formula	space group	system	functional	remark	result
trigonal BiB2O4F	P32	substitutional germanium impurity at the boron site (GeB) (next to 1 F and 3 O), site fraction 1/6	AM05	-	cell spin magnetic moment 1 μ_B; largest on-site spin moment 0.391 μ_B
orthorhombic La2FePd3As4	C222	substitutional zinc impurity at the palladium site (ZnPd) (4-fold site), site fraction 1/9	DFT-r2SCAN	not the ground state; doubtful	cell spin magnetic moment 7.645 μ_B